Computed values

Q: What does DD-PBE0 on HSE06 geometries give for C in an interstitial position complexed with a substitutional Sn impurity in Si (charge -1, spin 1/2, about Cs symmetry, nucleus: Si with 4 Si at 2.35 to 2.36 Å, 4.17 Å from the atom with the most spin) (remark: probably depends on the cell's size; the isotropic part lacks core polarization)?
A: The isotropic hyperfine constant a(²⁹Si) is -24.9 MHz and the ²⁹Si anisotropic hyperfine parameter b (with A∥ = a + 2b) is -0.19 MHz.